DFT results

According to HSE06, magnesium acetylide (P4_2/mnm) has a net magnetic moment of 0.0 μB per atom.